DFT results

When the reaction CH3N(C)CH2C(CH3)O* → CH3N(C)CH2C(CH2)O* + H* on Ni(111) is calculated with harmonic transition-state theory on optB88-vdW//rev-vdW-DF2 (remark: the same calculation in rev-vdW-DF2 missed its lab check on barriers), the log10 of the rate constant of the forward reaction in s⁻¹ at 200 °C is 8.0, the log10 of the rate constant of the forward reaction in s⁻¹ at 300 °C is 8.9, the log10 of the rate constant of the forward reaction in s⁻¹ at 400 °C is 9.5 and the log10(k_rev/s⁻¹) at 300 °C, per site at unit coverages is 5.6.
When the reaction Hf(NH)Cl2* → HfNCl2* + H* on Hf/N-terminated HfN(100) is calculated with harmonic transition-state theory on rev-vdW-DF2 (remark: this method missed its lab check on barriers; the barrier may be too low, as DFT didn't follow the whole path), the log10 of the rate constant of the forward reaction in s⁻¹ at 200 °C is 3.5, the log10 of the rate constant of the forward reaction in s⁻¹ at 300 °C is 5.1, the log10 of the rate constant of the forward reaction in s⁻¹ at 400 °C is 6.2 and the log10(k_rev/s⁻¹) at 300 °C, per site at unit coverages is 4.4.
When the elementary step CH3OH* → CH3* + OH* on the Rh(211) surface precovered by acetylacetonate (1.7 per nm²) (1.78 nm² cell, acac: acetylacetonate) is calculated with harmonic transition-state theory on r²SCAN+rVV10//rev-vdW-DF2 (remark: the same calculation in rev-vdW-DF2 missed its lab check on clean surfaces' barriers; the slab's lower magnetic state isn't used), the log10 of the rate constant of the forward reaction in s⁻¹ at 200 °C is -4.0, the log10 of the rate constant of the forward reaction in s⁻¹ at 300 °C is -1.0, the log10 of the rate constant of the forward reaction in s⁻¹ at 400 °C is 1.1, the log10(k_rev/s⁻¹) at 300 °C, per site at unit coverages is -8.9 and the log10(sr) at 300 °C, with sr the reactive sticking coefficient without blocking by the layer is -7.5.
We ran harmonic transition-state theory on optB88-vdW//rev-vdW-DF2 on the reaction Ni(CH2CHCH2)(Cp)* → Ni(cyclo[CCHCHCHCH])(CH2CHCH2)* + H* on Al-terminated Ni2Al3(10-11) (remark: the same calculation in rev-vdW-DF2 missed its lab check on barriers; the path may rise further; only an estimate, as no saddle converged) and found that its log10 of the rate constant of the forward reaction in s⁻¹ at 200 °C is 12.1, its log10 of the rate constant of the forward reaction in s⁻¹ at 300 °C is 12.2, its log10 of the rate constant of the forward reaction in s⁻¹ at 400 °C is 12.2 and its log₁₀ of the surface reaction probability per collision from the gas phase at 300 °C is 0.0.
When the dissociation of adsorbed Si3H8 into adsorbed SiH3SiH2 and SiH3 on Si-terminated TaSi2(10-12) with 7.9 preadsorbed Br atoms per nm² (surface cell area 1.53 nm²) is calculated with harmonic transition-state theory on r²SCAN+rVV10//rev-vdW-DF2 (remark: the same calculation in rev-vdW-DF2 missed its lab check on clean surfaces' barriers; the surface itself rearranges; an adsorbed state may be short-lived; it may split as it lands; the layer has a lower arrangement that the search missed; the layer rearranges into a higher form than its reference, and a lower one may exist; may include a further rebuilding of the surface; only an estimate, as no saddle converged), the log10 of the rate constant of the forward reaction in s⁻¹ at 200 °C is -19.8, the log10 of the rate constant of the forward reaction in s⁻¹ at 300 °C is -14.6 and the log10 of the rate constant of the forward reaction in s⁻¹ at 400 °C is -10.9.
We ran harmonic transition-state theory on rev-vdW-DF2 on the reaction Al(C2H5)Cl2* → Al(C2H5)Cl* + Cl* on Al/Cu-terminated η2-CuAl(001) (axes b < c < a) (remark: this method missed its lab check on barriers) and found that its log10 of the rate constant of the forward reaction in s⁻¹ at 200 °C is 7.7, its log10 of the rate constant of the forward reaction in s⁻¹ at 300 °C is 8.7, its log10 of the rate constant of the forward reaction in s⁻¹ at 400 °C is 9.3, its log10(k_rev/s⁻¹) at 300 °C, per site at unit coverages is 9.8 and its log₁₀ of the surface reaction probability per collision from the gas phase at 300 °C is 0.0.
We ran harmonic transition-state theory on optB88-vdW//rev-vdW-DF2 on the reaction MoF6* + Zn* → MoF5* + ZnF* on Mo(110) precovered with 14.3 Zn per nm² (surface cell area 1.12 nm²) (remark: the same calculation in rev-vdW-DF2 missed its lab check on clean surfaces' barriers; the barrier may be too low, as DFT didn't follow the whole path; DFT didn't follow the whole path; may be too fast, as any rise to the separated fragments isn't counted) and found that its log10 of the forward rate constant in site⁻¹ s⁻¹ at 200 °C and unit coverages is 7.9, its log10 of the forward rate constant in site⁻¹ s⁻¹ at 300 °C and unit coverages is 8.5 and its log10 of the forward rate constant in site⁻¹ s⁻¹ at 400 °C and unit coverages is 9.0.
We ran harmonic transition-state theory on r²SCAN+rVV10//rev-vdW-DF2 on the reaction Ir(cod)(Cp)* → Ir(Cp)* + cod* on Ir(111) precovered with 7.4 O per nm² (1.61 nm² cell, cod: 1,5-cyclooctadiene) (remark: the same calculation in rev-vdW-DF2 missed its lab check on clean surfaces' barriers; DFT didn't follow the whole path; may be too fast, as any rise to the separated fragments isn't counted) and found that its log10 of the rate constant of the forward reaction in s⁻¹ at 200 °C is -3.3, its log10 of the rate constant of the forward reaction in s⁻¹ at 300 °C is -0.3 and its log10 of the rate constant of the forward reaction in s⁻¹ at 400 °C is 1.8.
We ran harmonic transition-state theory on optB88-vdW//rev-vdW-DF2 on the CH2N–H bond-breaking step CH3N* → CH2N* + H* on Al-terminated D023-ZrAl3(110) (remark: the same calculation in rev-vdW-DF2 missed its lab check on barriers) and found that its log10 of the rate constant of the forward reaction in s⁻¹ at 200 °C is 2.6, its log10 of the rate constant of the forward reaction in s⁻¹ at 300 °C is 4.4, its log10 of the rate constant of the forward reaction in s⁻¹ at 400 °C is 5.6 and its log10(k_rev/s⁻¹) at 300 °C, per site at unit coverages is 5.8.
When the reaction AlH2(acac)* → AlH(acac)* + H* on Al/Ru-terminated RuAl(110) (acac: acetylacetonate) is calculated with harmonic transition-state theory on r²SCAN+rVV10//rev-vdW-DF2 (remark: the same calculation in rev-vdW-DF2 missed its lab check on barriers; the slab's lower magnetic state isn't used), the log10 of the rate constant of the forward reaction in s⁻¹ at 200 °C is 12.4, the log10 of the rate constant of the forward reaction in s⁻¹ at 300 °C is 12.5, the log10 of the rate constant of the forward reaction in s⁻¹ at 400 °C is 12.7 and the log₁₀ of the surface reaction probability per collision from the gas phase at 300 °C is 0.0.
When *RuOF4 → *RuOF3 + *F on Ru(0001) predosed with aluminum to 13.8 atoms nm⁻² (surface cell area 1.02 nm²) is calculated with harmonic transition-state theory on r²SCAN+rVV10//rev-vdW-DF2 (remark: the same calculation in rev-vdW-DF2 missed its lab check on clean surfaces' barriers; an adsorbed state may be short-lived; it may split as it lands; may be too fast, as any rise to the separated fragments isn't counted; further bonds break past the saddle), the log10 of the rate constant of the forward reaction in s⁻¹ at 200 °C is 9.6, the log10 of the rate constant of the forward reaction in s⁻¹ at 300 °C is 10.2 and the log10 of the rate constant of the forward reaction in s⁻¹ at 400 °C is 10.5.
When Cl abstraction by adsorbed Al(CH3CH(CH2)CH3)3 from CuCl* to form Al(CH3CH(CH2)CH3)3Cl* and Cu* over θ phase CuAl2(101) terminated by Al and Cu is calculated with harmonic transition-state theory on r²SCAN+rVV10//rev-vdW-DF2 (remark: the same calculation in rev-vdW-DF2 missed its lab check on barriers; only an estimate, as no saddle converged), the log10 of the forward rate constant in site⁻¹ s⁻¹ at 200 °C and unit coverages is 6.5, the log10 of the forward rate constant in site⁻¹ s⁻¹ at 300 °C and unit coverages is 7.4, the log10 of the forward rate constant in site⁻¹ s⁻¹ at 400 °C and unit coverages is 8.1 and the log10(k_rev/s⁻¹) at 300 °C, per site at unit coverages is 8.5.